Simulation summary

one oxygen atom introduced into the amorphous W4N structure, in one cell, at the highest saddle of the easiest endless path, with nearby atoms W 2.00, W 2.00, W 2.10, W 2.11 Å away, without zero-point energy; RPBE on rescaled r²SCAN geometries (remark: not checked against measurements; the glass itself settled at a site, which makes this unsure; a most stable site has a host atom moved to another place, and a lower one may have been missed; for H in metallic glasses such barriers are mostly above the measured ones; a learned potential made the glass); diffusion activation energy E_D 2.06 eV
one carbon atom introduced into the amorphous Ta36Si14N50 structure, in one cell, at the highest saddle of the easiest endless path, with nearby atoms N 1.42, Si 1.83, Ta 2.10, Ta 2.11, Ta 2.26 Å away, without zero-point energy; PBEsol on rescaled r²SCAN geometries (remark: not checked against measurements; the glass itself settled at a site, which makes this unsure; for H in metallic glasses such barriers are mostly above the measured ones; a learned potential made the glass); diffusion activation energy E_D 2.69 eV
one oxygen atom introduced into the amorphous Ir45Ta55 structure, averaged over supercells, no ZPE correction; RPBE on rescaled r²SCAN geometries (remark: not checked against measurements; a site's energy may be too low, if the glass itself settled; for H in metallic glasses such barriers are mostly above the measured ones; a learned potential made the glass); diffusion activation energy E_D 2.01 eV
an extra N atom in amorphous Ti37Al27C36, mean over cells, without zero-point energy; PBEsol on rescaled r²SCAN geometries (remark: not checked against measurements; the glass itself settled at a site, which makes this unsure; for H in metallic glasses such barriers are mostly above the measured ones; a learned potential made the glass); diffusion activation energy E_D 1.67 eV